Computed values

HfNb2O7 (Pa-3) by DFT-HSE06 → maximum phonon frequency ω_max at Γ (HSE06, no NAC) 1016 cm^-1, integrated molar absorption coefficient of the strongest IR line at the HSE06 level 9511 km/mol per formula unit, HSE06 total integrated infrared absorption intensity per unit volume 77.90 km/mol per Å³, strongest IR line intensity normalized to the sum of all IR intensities, calculated with HSE06 63 %, frequency ω of the mode with the highest IR intensity at the HSE06 level 738 cm^-1
CdRuO4 (#13) by DFT-HSE06 → calculated Eg 1.20 eV
Ag3In2 (#164) by DFT-r2SCAN → mass per unit volume 8.53 g/cm3, energy relative to competing phases 105 meV/atom, crystal binding energy relative to isolated atoms 2.63 eV atom⁻¹, total DOS at the Fermi energy 0.25 per eV per atom
β-Li3VO4 by r²SCAN+rVV10 → mass per unit volume 2.73 g/cm3, energy relative to competing phases -147 meV/atom, crystal binding energy relative to isolated atoms 5.22 eV atom⁻¹
GaS2 (P-1) by HSE06 with spin-orbit coupling, on the junction's k-mesh → calculated bandgap of the junction crystal including SOC 2.17 eV
Mg2CdZnS4 (#121) by r²SCAN+rVV10 → lattice thermal conductivity κa at 300 K from r2SCAN BTE calculations 10.60 W/mK, lattice contribution to the thermal conductivity along b at 300 K (Boltzmann transport, r2SCAN meta-GGA) 10.60 W/mK, phonon thermal conductivity along the c axis at 300 K from r2SCAN Boltzmann transport calculations 7.90 W/mK, MFP below which phonons contribute 50% of κ_lat at 300 K (r²SCAN, BTE) 135.6 nm, Tr(κL)/3 of the isotopically pure material at 300 K (BTE, r2SCAN functional) 9.97 W/mK, four-phonon (4ph) share of scattering among the phonons responsible for heat transport at 300 K from the Peierls–Boltzmann equation in r2SCAN 10.6 %
MgIrBr6 (C2), (001) surface by DFT-r2SCAN → E_surf 0.03 J m⁻²
Ti3Ni4Al2 (#164) by phonons alone in PBEsol, at 300 K → electronic mean free path ℓ at T = 300 K 2.1 nm
Na3BaGe3 (#176) by linear response in PBEsol → electron-phonon coupling strength 0.29
LiAlSnS4 (#82) by rev-vdW-DF2 → magnetization M 0.00 Bohr magnetons per atom
SbO2(OH) (#43) by Boltzmann equation in the hybrid HSE06 → mode-averaged relative phonon linewidth ⟨Γ/ω⟩ (HSE06 + BTE, 300 K) 31.16 %
Hf3N4 (#227) by DFT-r2SCAN → calculated Eg 1.29 eV; vs observed: Hf3N4 (cubic (c-Hf3N4), I-43d): band gap = 1.8 eV
K2NaGaAs2 (#72) by r²SCAN+rVV10 → largest principal value of the r2SCAN BTE lattice thermal conductivity tensor at 300 K 2.71 W/mK
Ca3BN3 (#123) by DFT-HSE06 → calculated Eg (direct) 1.42 eV, mass per unit volume 2.80 g/cm3, energy relative to competing phases -41 meV/atom
CuGa3As2Se2 (#115) by r²SCAN+rVV10 → G 38 GPa, modulus of elasticity 98 GPa
Ca3Ag3SiP2 (#189) by anisotropic Eliashberg theory in r²SCAN → superconducting transition temperature from anisotropic Eliashberg theory in r2SCAN, including any correction for spin-orbit coupling 0.0 K